HSEsol predicts that intermetallic MnCoPtAu (Pmmm) (remark: not the ground state) has a density of states within about 0.4 eV of the Fermi level of 0.238 states/eV per atom and a largest spin moment on one atom of 4.449 μB.